Simulation summary

CH₂CH(O)CHCH* → CH₂CHO* + C₂H₂* on Mo(110) was studied in harmonic transition-state theory on optB88-vdW//rev-vdW-DF2 (remark: the same calculation in rev-vdW-DF2 missed its lab check on barriers; the barrier may be too low, as DFT didn't follow the whole path), where its log10 of the forward rate constant in s⁻¹ (200 °C) equals 9.6, its log10 of the forward rate constant in s⁻¹ (300 °C) equals 10.3, its log10 of the forward rate constant in s⁻¹ (400 °C) equals 10.7 and its log10 of the backward rate constant in s⁻¹ (300 °C, per site at unit coverages) equals 0.4.
the reaction Rh(CH2CHCH2)* + O* → Rh* + CH2CH(CH2)O* on Rh(211) was studied in harmonic transition-state theory on RPBE//rev-vdW-DF2, where its log10 of the forward rate constant in s⁻¹ (200 °C, per site at unit coverages) equals -9.4, its log10 of the forward rate constant in s⁻¹ (300 °C, per site at unit coverages) equals -5.7, its log10 of the forward rate constant in s⁻¹ (400 °C, per site at unit coverages) equals -3.0 and its log10 of the backward rate constant in s⁻¹ (300 °C, per site at unit coverages) equals 8.2.